Calculated properties

* α-cristobalite SiO2(101) with 4.9 single silanols per nm², reaction O-H* + GeCl4 + NH3 → O-GeCl3* + NH3·HCl (first ligand exchange), 1.63 nm² cell: r²SCAN+rVV10 highest occupied level of the slab relative to the vacuum level before the reaction -8.31 eV, lowest unoccupied energy level of the starting slab with respect to vacuum -1.60 eV